Calculations on substitutional Th solute at the (221)[1-10] Σ9 symmetric tilt grain boundary of fcc Ir (uniaxial tensile strain along the GB normal at 0 K with fixed transverse dimensions, one thorium atom per 0.45 nm² of GB, bicrystal of 76 sites, 5.4 Å wide at its narrowest, 13 Å between GBs) with r²SCAN (remark: not checked against measurements; the boundary with Th gave way in part first, so it may depend much on the loading steps) yield a relative change in ideal tensile strength, (σ_max − σ_max(clean GB))/σ_max(clean GB) of -35.2 %.